compound & space group & system & theory & remark & result \\
\hline
AlN:Be,Zr (8.33 and 8.33 cat%, respectively), layered hexagonal structure with the layers fixed flat & - & unstressed, disorder represented by a single Al$_{40}$Be$_4$Zr$_4$N$_{48}$ quasirandom cell & DFT (PBEsol) & not checked against measurements & energy above the wurtzite phase 144.7 meV per formula unit \\
F at the coincidence interface of Cu(001) with TiN(001) & - & one solute atom per 0.83 nm², matched at 13:9 surface cells, rotated by 33.7°, TiN strained by 1.5% and 1.5% & DFT (PBEsol) & the same calculation in r2SCAN missed its lab check; an idealized interface, with no sites tried inside the TiN & Rice-Wang change in cleavage work per impurity atom (negative when embrittling), impurity left on the Cu side of the cleaved interface -1.25 eV \\
the gas-phase dissociation MnCp(CO)(N2)⁺ → MnCp(N2) + CO⁺ & - & - & ωB97M-V//ωB97X-D3(BJ) & not checked against measurements; a ground state's spin is unsure & ΔE of dissociation at 0 K 9.13 eV \\
Mo$_3$Al & Pm-3n, #223 & vacancy-mediated cobalt diffusion, Mo-site substitutional–vacancy pair, vacancy also on the Mo site & RPBE on r²SCAN geometries & the same calculation in r2SCAN missed its lab check; an upper bound & extrinsic diffusion activation energy (fixed vacancy concentration) 2.36 eV \\
WF$_6$ on AlN(10-10) with every top Al capped by one NH$_2$ and every top N capped by one H & - & coverage 1.08 per nm², reacted: split into WNH2F5 (with NH2 from the surface, on N) and F (on Al), 1 W-F bond opened & rev-vdW-DF2//r²SCAN+rVV10 & not checked against measurements; other products may be lower & E$_{ads}$ for reactive adsorption from the gas phase (negative if exothermic) -1.65 eV \\
clean rutile TiO$_2$ (110) surface & - & ordered monolayer of the carboxylic acid C13H26O2 (R-COOH → RCOO* + H*, R = dodecyl, H* on a surface anion), 3.49 × 10¹⁴ molecules/cm², 2 per cell & rev-vdW-DF2 & this kind of calculation missed its lab check; sensitive to the slab's thickness; such changes were mostly too negative & surface-dipole contribution to the work function change on coating (vacuum-level step, no band bending) -1.29 eV \\
c-Si & - & fluorine at an interstitial site complexed with substitutional zinc (F$_\text{i}$–Zn$_\text{Si}$), total spin moment of 1 μB in the 0 charge state and 0 μB in the -1 charge state & HSE06 + one-dimensional multiphonon theory & from an extrapolated curve; other routes probably dominate; such values missed their lab check badly, and real capture can be far faster & hole-capture cross section of the -1 charge state at 150 K, direct multiphonon process 7.6e-16 cm²; hole-capture cross section of the -1 charge state at 450 K, direct multiphonon process 5.7e-15 cm²; hole capture coefficient C$_p$ at 300 K by direct multiphonon capture, initial charge state -1 3.9e-08 cm³/s; thermal activation energy of σ$_p$ near 300 K, hole capture by the defect in charge state -1 0.05 eV \\
β-Si$_3$N$_4$(0001) with 6.0 NH$_2$/nm² and 6.0 NH/nm² & - & band of the bend of NH bonded to two Si (mixed with the rock of BH2 bonded to B and N; the 3rd highest in wavenumber of 3 such; one mode per cell) at the reacting site after the step N-H* + B2H6 → N-B2H5* + H2, 1.5 nm² per periodic cell & DFT (PBEsol) & not checked against measurements; the product may have lower forms; rough, from few k-points & absolute IR intensity A per cell (E ∥ surface, both directions summed) 59 km/mol \\